First-principles data

Crystal & Symmetry & Case & Method & Density of states N(E) averaged over approximately EF ± 0.2 eV [states/eV per atom] & Mean carrier speed at the Fermi energy [10⁵ m/s] \\
\hline
InBSb2 & P-4m2 & +3% biaxial strain in the (100) plane & PBEsol+SOC & 0.266 & 5.359 \\